formula	system	method	remark	result
wurtzite-type GaN with ytterbium substituted on 16.7% of the cation sites	stress-free, one quasi-random Ga40Yb8N48 cell	LDA	not checked against measurements	lattice constant a 3.244 Å; lattice parameter c 5.192 Å
amorphous In-Ga-Zn oxide (In:Ga:Zn = 2:2:1)	Ga atom (bonded to 4 O; 2.57 Å from the defect) at interstitial H (charge +1; as a hydroxyl; nearest metals Ga at 2.3 Å, Ga at 2.5 Å, Ga at 2.6 Å, In at 2.7 Å and In at 3.5 Å)	r²SCAN	not checked against measurements; a learned potential made the glass; includes a lasting rearrangement of the glass; without the cell's charged background, about 0.2 eV higher per unit of positive charge; with the core hole its sign may differ	initial-state Ga 1s core-level shift (CLS) from the mean Ga binding energy in the defect-free film 0.20 eV; initial-state Ga 1s core-level binding energy shift relative to the same atom in the defect-free structure 0.08 eV
hydroxylated tetragonal SrTiO3(001), SrO-ended, with 3.3 OH that bridge two Sr and 3.3 lattice OH per nm²	surface O atom (bonded to H and 2 Sr; accepting an H bond from O; level with the surface's top heavy atom; one of 4 alike)	r²SCAN ΔSCF on r²SCAN+rVV10 geometries	its lab check passed, but had no case like this; the real surface's full reconstruction is left out; the surface is metastable, as it has a lower form	O 1s CEBE (vs. vacuum, calibrated to one measured line) 534.51 eV; O 1s BE shift from the substrate signal 2.02 eV; initial-state contribution to the O 1s core-level shift relative to the substrate peak 0.23 eV; final-state (screening) contribution to the O 1s binding energy shift from the substrate line 1.79 eV
process Ir(O)H<sub>2</sub>(g) + e⁻ → Ir(O)H(g) + H⁺(g) + 2e⁻	-	ωB97M-V//ωB97X-D3(BJ)	not checked against measurements	thermochemical onset at 0 K 16.41 eV